Simulation summary

At the r2SCAN meta-GGA level, hexagonal LiB (#194) shows a formation energy of -0.2 eV per atom. According to r2SCAN+rVV10, C22H3 (P-1) has a formation energy of 0.0 eV per atom. At the r2SCAN meta-GGA level, monoclinic YNa₃Si₆O₁₅ (#12) shows a formation energy of -3.0 eV per atom. At the r2SCAN meta-GGA level, cubic InSc₂S₄ (#227) shows a formation energy of -1.7 eV per atom. At the r2SCAN+D4 level, triclinic Li₂TeO₃ (#2) shows a formation energy of -1.8 eV per atom. According to r2SCAN meta-GGA, cubic PtCeBa₂O₆ (#225) has a formation energy of -2.6 eV per atom. At the r2SCAN meta-GGA level, alpha-MoHg₂O₄ (#15) shows a formation energy of -1.4 eV per atom. According to HSE06 hybrid DFT, tetragonal AlMg₂AgTe₄ (#82) has a formation energy of -0.8 eV per atom. According to r2SCAN+D4, trigonal Hf₅N₄ (#164) has a formation energy of -1.8 eV per atom. At the r2SCAN meta-GGA level, orthorhombic LaPb₂NaSe₄ (#74) shows a formation energy of -1.3 eV per atom. According to r2SCAN+rVV10, In4GaN5 (Cmc21) has a formation energy of -0.2 eV per atom. At the DFT (PBEsol) level, orthorhombic BiInNb₅Ta (#25) shows a formation energy of 0.0 eV per atom. At the r2SCAN+U level, rhombohedral MnGeB₂O₆ (#148) shows a formation energy of -2.4 eV per atom. According to r2SCAN+rVV10, SrCd2Sb2 (P-3m1) has a formation energy of -0.6 eV per atom. According to r2SCAN+rVV10, Re2B (P63/mmc) has a formation energy of -0.2 eV per atom. At the r2SCAN meta-GGA level, LiMgAs (F-43m) shows a formation energy of -0.6 eV per atom.